DFT results

Compound	Case	Theory	Remark	Core-level Hf 4f7/2 binding energy (from the vacuum level of the adsorbate-free surface, calibrated to one measured line) [eV]
pristine monoclinic HfO2(-111)	surface Hf atom (bonded to 6 O, and to O of the adsorbate; 1.4 Å below the adsorbate-free surface's top heavy atom) beside adsorbed atomic O, coverage 0.76 per nm²	r2SCAN ΔSCF on r2SCAN+rVV10 geometries	its lab check passed, but had no case like this; its calibration, in a metal, may not carry over; less sure for a transition metal in a compound	21.86